Computed values

Crystal	System	Functional	⁶⁹Ga quadrupole coupling constant [MHz]	Asymmetry of the EFG tensor	Spin-up minus spin-down electron count in the atom's Voronoi cell [electrons]	PAW-sphere s spin population of the atom [electrons]	net p-electron spin within the atom's projector augmented-wave sphere [electrons]	d-orbital spin population in the atom's PAW sphere [electrons]
hexagonal gallium nitride	manganese substituting for gallium complexed with interstitial lithium, charge 0, spin 5/2, about Cs symmetry, nucleus: Ga with 4 N at 1.90 to 1.96 Å, 3.09 Å from the atom with the most spin, mean of 2 alike	HSE	-10.5	0.62	0.012	0.003	0.003	0.004